Simulation summary

MS2 run on ordered Cs0.5Rb0.5CuF3 (No. 97) (remark: doubtful: it includes the strain energy of another functional's geometry) finished: energy of mixing from CsCuF3 and RbCuF3 in the I4/mcm structure = 7.000 meV/atom